Calculated properties

crystal	space group	case	method	remark	result
YZnPS	-	two-dimensional crystal	DFT (LDA)	-	calculated largest gap near E_F 0.929 eV; calculated occupied-unoccupied gap 0.929 eV
PbBrI (010)	Pnma	11.2-Å-thick slab	r2SCAN+rVV10	-	ionization energy 6.80 eV
Au5AgZn4 (110)	P4/mmm	8.6-Å-thick slab	DFT (PBEsol)	-	DOS within ~0.2 eV of E_F 0.288 states/eV per atom
AgAsO2	C2	-	DFT (PBEsol)	doubtful: two programs disagree under PBEsol	calculated bandgap 2.27 eV
Cs2Te3 (100)	Immm	8.8-Å-thick slab	hybrid DFT (HSE06)	-	E_vac − E_CBM 2.50 eV
Sn4Ge5Si7	Cm	P(Si) (site 1 of 7), 1-in-14 replacement	hybrid DFT (HSE06)	doubtful: it includes the strain energy of another functional's geometry	substitutional energy 0.39 eV
Mg2Sc3Ag3	P-1	Ag(Mg)^0, 32 atoms per supercell	DFT (PBEsol)	doubtful: it relaxed to a cell whose proportions differ from the given one's by over 8%	DOS within ~0.4 eV of E_F 0.871 states/eV per atom
TiCoGe (100)	Pnma	6.1-Å-thick slab	hybrid DFT (HSE06)	doubtful	calculated bandgap 0.21 eV